DFT results

the reaction CH3C(CH2)C(CH3)CH3* → dmbd* + H* on Ru(0001) (dmbd: 2,3-dimethylbutadiene) was studied in rev-vdW-DF2, where its breaking C-H bond distance at the TS equals 1.34 Å, its imaginary frequency of the transition state (magnitude, rigid slab) equals 323 cm^-1, its transition-state net Bader charge of the adsorbate equals -0.37 e and its ZPVE correction to the forward barrier height equals -0.14 eV. Within rev-vdW-DF2, CH₂CHC(O)CHCHCHC(ads) → CH₂CHC(O)CHCCHC(ads) + H(ads) on the Rh(111) surface is found to have a breaking C-H bond distance at the TS of 1.61 Å, an imaginary frequency of the transition state (magnitude, rigid slab) of 806 cm^-1, a transition-state net Bader charge of the adsorbate of -0.82 e and a ZPVE correction to the forward barrier height of -0.16 eV. Within rev-vdW-DF2, CH₃(ads) → CH₂(ads) + H(ads) on the Ir(111) surface is found to have a breaking C-H bond distance at the TS of 1.51 Å, an imaginary frequency of the transition state (magnitude, rigid slab) of 729 cm^-1, a transition-state net Bader charge of the adsorbate of -0.11 e and a ZPVE correction to the forward barrier height of -0.11 eV. the elementary step CH₃C(O)CHC(CH₂)O* + O* → CH₂C(O)CHC(CH₂)O* + OH* on Mo(321) was studied in rev-vdW-DF2, where its breaking C-H bond distance at the TS equals 1.52 Å, its H-O separation at the saddle point for the nascent bond equals 1.15 Å, its imaginary frequency of the transition state (magnitude, rigid slab) equals 1121 cm^-1, its transition-state net Bader charge of the adsorbate equals -2.45 e and its ZPVE correction to the forward barrier height equals -0.12 eV.